Simulation summary

- Fm-3m CsF(100) on Fm-3m CaF2(110): r²SCAN+rVV10 with HSE06 band edges valence band offset (CsF relative to CaF₂) 0.76 eV, conduction band offset (CsF relative to CaF₂) -1.39 eV
- MnSi₃ gate electrode on a-ZrO₂: r²SCAN (remark: a learned potential made the glass) electrode work function (WF) after interface cleavage 4.738 eV, work of separation W_sep without relaxation 1.523 J/m^2
- Ag(110)/Ca₃AsN(100) Schottky contact: r²SCAN+rVV10 with HSE06 band edges (remark: this method failed a lab check: a barrier's change between two metals on one substrate) n-type Schottky barrier height 1.19 eV, p-type Schottky barrier height 0.44 eV
- Ni₃B(010) on a cubic BN(111)B substrate: r²SCAN+rVV10 shortest interatomic distance across the interface 1.86 Å, interfacial dipole energy -0.66 eV
- Pt₃Ge(112) on a TaRu(101) substrate: r²SCAN+rVV10 interfacial work of separation 4.58 J/m^2, shortest interatomic distance across the interface 2.59 Å, ΔΦ (Pt₃Ge relative to TaRu) 0.49 eV
- CaCd₂As₂(0001) with a BaAgP(0001) overlayer: r²SCAN+rVV10 with HSE06 band edges valence band offset (BaAgP relative to CaCd₂As₂) 1.04 eV, conduction band offset (BaAgP relative to CaCd₂As₂) 0.87 eV
- IrRe gate electrode on a-HfO₂: r²SCAN (remark: a learned potential made the glass; this method failed a lab check: effective work function on HfO₂) effective work function 4.543 eV
- rhombohedral Ga₂O₃(0001) on a RuAl(111) substrate, which rearranged: r²SCAN+rVV10 (remark: carriers leaked into the film; this method missed its lab check) film's static dielectric constant along the surface normal 18.3